Computed values

isolated Os adatom on W(100) | DFT-PBEsol (remark: the same calculation in r2SCAN+rVV10 missed its lab check on barriers) | lowest hopping diffusion barrier: 2.014 eV | activation energy for adatom hopping in the second easiest direction: 2.136 eV | exchange diffusion barrier with a surface atom: 1.680 eV
TS2 (aqueous Al–O cleavage by HF2⁻, AlCl2(H2O)-OAl(OH)2(H2O) cluster model of Al2O3), 3 further explicit waters, etchant at 1 mol/L, a path on which the metal first binds the new group; at this point: Al-F forms and H transfer | B3LYP-D4/C-PCM | Al(central)–O(leaving) bond length: 1.873 Å | magnitude of the imaginary wavenumber: 67 cm^-1 | forming Al–F bond distance: 2.833 Å | bond angle between the attacking and departing groups: 78 deg
HfO2 (space group Pca21, orthorhombic), complex of a N substitutional on O and a C substitutional on O, charge 0, spin 1/2, on the O site with 4 Hf at a mean 2.18 Å and the O site with 4 Hf at a mean 2.18 Å, about C1 symmetry, nucleus: N with 1 C at 1.45 Å and 4 Hf at 2.13 to 2.53 Å, part of the defect, 1.45 Å from the atom with the most spin | r²SCAN on HSE06 geometries (remark: the electron may be partly the host's own) | Voronoi spin population of the atom: 0.147 electrons
H2(ads) → 2 H(ads) on Cp-covered Ir(111) (1.2 Cp nm⁻²), surface cell area 1.61 nm² | r²SCAN+rVV10//rev-vdW-DF2 (remark: not checked against measurements) | ΔE of reaction with adsorbates at infinite separation: -1.07 eV
Pd2Si (space group P-62m, hexagonal), C at a vacancy trap on the Pd sublattice, vacancy-trapped C, energetically preferred among inequivalent Pd sites, 2 Si and 2 Pd nearest neighbours, vacancy creation counted, relative to diamond, extracted Pd to the pure element | DFT (r2SCAN) (remark: not checked against measurements) | solution energy without ZPE correction: 3.83 eV
slab model of the tetragonal ZrO2 (101) surface (P42/nmc, free-standing, 6 cation layers), indexed on a 3.6 × 3.6 × 5.2 Å cell, with 2 H2O taken up on each face, doped with 2 Gd for Zr and 1 O vacancy per 45 Å² cell, dopants in the second cation layer | r²SCAN+rVV10 (remark: not checked against measurements; includes a lasting rearrangement of the host) | mean effective coordination number (ECoN) of Gd: 7.6 | mean Gd bond distance: 2.356 Å | average Bader charge of Gd: 2.13 e | d_min(Gd–Gd): 3.57 Å | d_min(Gd–V_O): 4.04 Å | average change in bond vectors far from the dopants: 0.03 Å
clean monoclinic ZrO2(001) surface, etch step CF3I(g) → CF3 (on 1 O and 1 Zr) + I (on 2 Zr), with the surface's O-Zr formed (CF3I breaking its C-I bond), 1.07 nm² surface cell | r²SCAN+rVV10 (remark: not checked against measurements; the surface is metastable, as it has a lower form) | reactant adsorption energy before reaction (negative means binding): -0.74 eV | reaction energy from the separated reactants to the product: -2.81 eV
wurtzite AlN (space group P63mc, hexagonal), complex of a H interstitial defect and a Li substitutional on Al, charge 0, spin 1/2, about Cs symmetry, nucleus: Al with 4 N at 1.87 to 1.93 Å and 1 Li at 2.62 Å, 1.93 Å from the atom with the most spin | hybrid DFT (HSE06) | quadrupole coupling constant C_Q(²⁷Al): 7.71 MHz | η: 0.03 | Voronoi spin population of the atom: 0.001 electrons | spin-up minus spin-down s occupation in the atom's PAW sphere: -0.003 electrons | p-orbital spin population in the atom's PAW sphere: -0.004 electrons | N_d↑ − N_d↓ in the atom's PAW sphere: 0.004 electrons
intermediate 2 of the Ge(SiH3)(OH)2-SiH3 + HF2⁻ reaction in water (Ge–Si scission, cluster model of SiGe), 6 further explicit waters, etchant at 1 mol/L, associative path; at this point: with the bond broken and a new group on the center | B3LYP-D4/C-PCM | Ge(central)–Si(leaving) bond length: 4.408 Å | new Ge–F bond length: 1.795 Å | angle between the newly bound group and the leaving group at the reaction center: 130 deg
H interstitial near where SiO2 meets the (1-100) face of GaN, 0.9 Å from interface 2 in a-SiO2, bonded to 1 O for q = +1 and to 1 Si for q = -1 | TASK (remark: one site in one model; shallow levels aren't counted; its depth differs with its charge) | stable charge state at the VBM of GaN: 1 e | most stable defect charge when the Fermi energy is at the bottom of the GaN conduction band: -1 e
uncovered (111) face of copper, C atom (in C2H4; bonded to 2 H and C, and to Cu of the surface; one of 2 alike) of the adsorbed product of the step Et* → CH2=CH2* + H* (earlier: Et is adsorbed alone), adsorbed at an areal density of 1.14/nm² | r²SCAN on r²SCAN+rVV10 geometries (remark: the product may have lower forms) | atoms-in-molecules (AIM) charge on C in the ground state: -0.18 e | Bader charge on C in the core-hole state, including the charge of the hole: -1.26 e | ΔN_Bader of the adsorbate (core-hole state minus ground state, overestimates charge transfer): 0.80
reaction H2* + Cl* → HCl* + H* on Al-terminated γ-TiAl(110) precovered with 11.0 Cl per nm², surface cell area 1.37 nm² | r²SCAN+rVV10//rev-vdW-DF2 (remark: the same calculation in rev-vdW-DF2 missed its lab check on clean surfaces' barriers; the layer has a lower arrangement that the search missed; the barrier may be too high, as the path starts above the reactants' lowest state; the surface itself rearranges; the layer rearranges into a lower form than its reference; may include a further rebuilding of the surface; the layer is metastable; the slab's lower magnetic state isn't used) | difference in gas-referenced transition-state energy between the covered and clean surfaces (covered − clean): 1.08 eV
Ti-site co-substituted α-PbO2-type TiO2 (1 Ga + 1 Sb, 16-f.u. cell), lowest in energy of the arrangements tried, cell shape and volume relaxed | DFT-PBEsol (remark: the same calculation in r2SCAN+rVV10 missed its lab check; these methods wrongly put other TiO2 phases below rutile; the α-PbO2-type cell's phonons weren't tested) | ΔE_tot w.r.t. the rutile-type phase: -11.1 meV per formula unit
clean Al(111) single-crystal surface, ordered monolayer of the thiol C2H6S (R-SH → RS* + ½ H2, R = ethyl) | optB88-vdW on rev-vdW-DF2 geometries (remark: not checked against measurements; a thicker slab binds a little more weakly; a small difference, which magnifies errors) | ΔE per added molecule (3.63 → 4.15 molecules/nm², ΔE < 0 favorable): -1.2 eV | ΔE per added molecule (4.15 → 4.84 molecules/nm², ΔE < 0 favorable): -1.4 eV
a Si dangling bond (backed by two Si and one O) near the interface of HfO2 on Si(001), 0.6 Å into the Si from interface 2, the lower (001) face of Si against HfO2, total charge 0, reaction: among the atoms of Si-F + H2O, a step that breaks Si-F, Hf-O, O-Hf, Hf-O and O-H and forms Si-O, O-Hf, O-H, Hf-F and Hf-O | r²SCAN+rVV10 + transition-state theory with a kT/h prefactor (remark: one path at one site in one model; a more direct path may be much lower; an end point may not be fully relaxed; not checked against measurements) | order of magnitude, log10(k/s⁻¹), of the forward rate with zero-point vibrational energy correction at 125 °C: -9.9 | order of magnitude, log10(k/s⁻¹), of the forward rate with zero-point vibrational energy correction at 400 °C: -0.4
amorphous indium gallium zinc oxide with an atomic ratio of In:Ga:Zn = 1:3:2, nearest metal to an H on metal at interstitial H (charge -1) | HSE06 ΔSCF on r²SCAN geometries (remark: not checked against measurements; a learned potential made the glass; without the cell's charged background, about 0.2 eV higher per unit of positive charge; some sites aren't minima in HSE06; some sites include a lasting rearrangement of the glass; most sites probably have a lower form) | average Zn 2p chemical shift at 14 zinc sites from the mean zinc binding energy in the defect-free film: -0.06 eV | minimum Zn 2p core-level binding-energy shift over 14 Zn sites (relative to the Zn mean in the defect-free film): -0.43 eV | maximum ΔE_B(Zn 2p) over 14 Zn-occupied sites, referenced to the mean for Zn in the defect-free film: 0.29 eV | Zn 2p core-level shift (CLS) from the mean Zn 2p binding energy of the defect-free film, averaged over the 11 sites with 3 O and 1 H nearest neighbours: 0.00 eV | Zn 2p core-level shift (CLS) from the mean Zn 2p binding energy of the defect-free film, averaged over the 3 sites with 4 O and 1 H nearest neighbours: -0.28 eV
V_C near the SiO2/4H-SiC(1-100) interface, distance to interface 1: 3.7 Å, within 4H-SiC, site coordination: 4 Si | hybrid DFT (HSE06) (remark: one site in one model; this method missed its lab check) | (-1/-2) charge transition level above the VBM of 4H-SiC: 2.81 eV | -1/-2 ionization level below the CBM of 4H-SiC: 0.32 eV | E_t − E_v (-1/-2), a-SiO2: 4.97 eV | trap depth below the conduction band of amorphous SiO2, -1/-2 transition: 2.51 eV
oxygen interstitial close to the amorphous Al2O3/amorphous InGaZn4O7 interface, 4.3 Å into the amorphous InGaZn4O7 from interface 1, bonded to 1 Ga + 1 In + 2 Zn at charge 0, bonded to 2 Al + 1 In + 1 Zn at charge -2 | hybrid DFT (HSE06) (remark: one site in one model; a metastable level; the glass itself may hold the carrier; includes a wider rearrangement of the stack; not converged with the cell's size; its depth differs with its charge; this method missed its lab check; includes rebonding) | vertical charge transition level above the VBM of amorphous InGaZn4O7 (charge -1 → -2): 2.98 eV | Franck-Condon relaxation energy in charge state -2 after the vertical transition from -1: 2.19 eV | mass-weighted distortion ΔQ (-1/-2): 11.7 amu^½ Å
a Ge dangling bond (backed by three Ge) with added F near the interface of nitrided GeO2 on Ge(001), 0.9 Å into the Ge from interface 2 | HISS (remark: one site in one model; one charge is only metastable; a lower structure may be missing; the same calculation in HSE06 missed its lab check) | defect level (0/-2) above E_V of germanium: 2.02 eV
WO3 (space group P21/c, monoclinic), As interstitial defect | DFT (r2SCAN) | arsenic Bader net charge at a total defect charge of +5: 2.81 e
hydroxylated β-Ga2O3(010), with 5.8 terminal OH and 5.8 bridging OH per nm², O atom (in C4H10AlO; bonded to C and Al, and to Ga of the surface; accepting an H bond from O) of the adsorbed product of the step O-H* + AlMe2(OiPr) → O-AlMe(OiPr)* + CH4, coverage 0.73 per nm² | r²SCAN on r²SCAN+rVV10 geometries (remark: the product may have lower forms) | atoms-in-molecules (AIM) charge on O in the ground state: -1.33 e | Bader charge on O in the core-hole state, including the charge of the hole: -0.79 e | ΔN_Bader of the adsorbate (core-hole state minus ground state, overestimates charge transfer): 0.20
wet-etch step in which H3PO4 and H3O⁺ in water jointly break the Si-O bond of the SiO2 cluster model Si(OSiH3)2(OH)-OSiH3, 3 additional explicit water molecules, 1 M preassociated etchant, associative pathway | PBE0-D3(BJ)/SMD//B3LYP-D4 (remark: this method missed its lab check) | reactant-complex free energy at 25 °C, referenced to the free reactants: 29.6 kJ mol⁻¹ | activation free energy from the separated reactants to the first transition state (Si–O bond formation) at 25 °C: 64.3 kJ mol⁻¹ | free-energy difference at 25 °C (first intermediate, an adduct, minus separated reactants): 55.4 kJ mol⁻¹ | ΔG‡(TS2, H transfer) measured from the separated reactants at 25 °C: 77.1 kJ mol⁻¹ | G_rel of intermediate 2 (adduct, 25 °C, reference: reactants at infinite separation): 74.6 kJ mol⁻¹ | Int3 adduct free energy vs. free reactants (25 °C): 72.3 kJ mol⁻¹
tetragonal SrTiO3, Au substitutional on Ti, charge 0, spin 1/2, about C1 symmetry, nucleus: Sr with 12 O at 2.62 to 2.97 Å, 3.38 Å from the atom with the most spin | hybrid DFT (HSE06) (remark: this charge is never the stable one; some of the distortion may be the host's own; the isotropic part lacks core polarization) | a_iso(⁸⁷Sr): 0.73 MHz | ⁸⁷Sr anisotropic hyperfine coupling b (A∥ = a + 2b): -0.02 MHz
the gas-phase ligand exchange Cu(iPr-amd) + SiH2Cl2 → CuH + SiHCl2N(C(CH3)(NCH(CH3)2))(CH(CH3)2), iPr-amd: N,N'-diisopropylacetamidinate | ωB97X-D3(BJ) | d(Cu–H) of the new bond in the first product: 1.49 Å | Mayer bond order of the new Cu-H bond in the first product: 1.02 | Hirshfeld charge q(Cu) in the first product: 0.20 e
S-covered Ag(111) at a coverage of 6.9 S atoms/nm², starting from the clean surface, reaction 1/2 S2(g) → S(surface), 0.86 nm² surface cell | RPBE//r²SCAN+rVV10 (remark: r2SCAN+rVV10 missed its lab check; a rebuilt layer, which a real surface needn't reach) | average reaction energy from zero to this coverage: -0.75 eV | avg. reaction energy, initial coverage 4.6 nm⁻², final coverage as stated: -0.74 eV
InGaZnO4 in the amorphous state, O atom (bonded to 2 In and 2 Ga; to 2 Ga and 1 Zn without the defect; 1.70 Å from the defect) at an O vacancy with one H 4.1 Å away (charge -1; as H on metal; the missing O was bonded to 2 Ga and 1 Zn; the metals nearest to the vacant site are In at 2.0 Å, In at 2.1 Å, In at 2.4 Å, Ga at 2.8 Å and Ga at 3.5 Å) | LAK on r²SCAN geometries (remark: such values missed their lab check; a learned potential made the glass; it may ionize in a larger cell; metals trap two of the electrons, and in HSE06 such forms are almost never as stable as charge +1) | NQCC C_Q for ¹⁷O: 1.92 MHz
amorphous InZnO_x (In/Zn = 2/1), In atom (with a share of the trapped electrons; neighbours O at 2.18, 2.21, 2.24 and 2.31 Å; nearest metal In at 2.81 Å; 2.14 Å from the defect) at an O vacancy holding one H (charge -1; as H on metal; the missing O was bonded to 3 In and 1 Zn; nearest metals In at 1.9 Å, In at 2.1 Å, In at 2.6 Å, Zn at 2.7 Å and In at 2.9 Å) | LAK ΔSCF on r²SCAN geometries (remark: not checked against measurements; a learned potential made the glass; it may ionize in a larger cell; metals trap two of the electrons, and in HSE06 such forms are almost never as stable as charge +1; without the cell's charged background, about 0.2 eV higher per unit of positive charge) | In 3d core-level binding energy shift relative to the In average in the defect-free film: -0.26 eV
uncovered, distorted (100) face of TaN in its cubic phase, Ti atom (bonded to 4 Cl, and to N and 2 Ta of the surface) of intact adsorbed TiCl4, adsorbed at an areal density of 0.65/nm² | RPBE ΔSCF on r²SCAN+rVV10 geometries (remark: its lab check passed, but had no case like this; the thin slab distorts; the surface is metastable, as it has a lower form; the slab is probably too thin, so it may be 0.4 eV off; its calibration, in a metal, may not carry over; less sure for a transition metal in a compound) | BE(Ti 2p3/2) relative to the Fermi edge with single-line experimental calibration: 454.49 eV
amorphous InZnO_x (In/Zn = 1/2), O atom (of those within 4 Å) whose 1s level changes most at an O vacancy (charge 0) | LAK ΔSCF on r²SCAN geometries (remark: not checked against measurements; a learned potential made the glass; some sites may ionize in a larger cell; some sites aren't minima in HSE06; some sites include a lasting rearrangement of the glass) | mean O 1s core-level binding-energy shift over 26 sites (relative to the O mean in the defect-free film): -0.07 eV | lowest of 26 site-resolved oxygen 1s binding-energy shifts, with the oxygen mean in the defect-free film taken as zero: -0.68 eV | maximum ΔE_B(O 1s) over 26 sites, referenced to the mean for O in the defect-free film: 0.60 eV | 1σ spread of the O 1s core-level binding-energy shift over 26 sites: 0.29 eV | O 1s core-level shift (CLS) from the mean O 1s binding energy of the defect-free film, averaged over the 8 sites with 2 In and 2 Zn nearest neighbours: 0.00 eV | O 1s core-level shift (CLS) from the mean O 1s binding energy of the defect-free film, averaged over the 3 sites with 1 In and 2 Zn nearest neighbours: -0.22 eV
zinc-blende Si0.5Ge0.5, Fe substitutional on Si, ordered alloy, charge state 0, S = 2, approximate C3v symmetry | hybrid DFT (HSE06) | total spin population on the Fe atoms: 3.73 electrons | total spin population on the Ge atoms: 0.13 electrons | total spin population on the Si atoms: 0.13 electrons
alpha-Al2O3, Ta interstitial defect, charge -1, spin 1, about C1 symmetry, nucleus: Al with 4 O at 1.81 to 1.91 Å, 2.34 Å from the atom with the most spin | hybrid DFT (HSE06) (remark: this charge is never the stable one; the ground state is unsure; the isotropic part lacks core polarization) | smallest-magnitude principal component of A(²⁷Al): -29.5 MHz | intermediate-magnitude principal value of the ²⁷Al hyperfine tensor: -31.6 MHz | largest-magnitude principal value of the ²⁷Al hyperfine tensor: -34.2 MHz
β-ZrF4(100) with one ZrF4 adunit, reaction Zr* + 4 F* + CH3CN(g) → ZrF4(CH3CN)(g) at the added Zr atom (originally bonded to 6 F), 1.54 nm² surface cell | RPBE//r²SCAN+rVV10 (remark: not checked against measurements) | total reaction energy per atom removed: -0.67 eV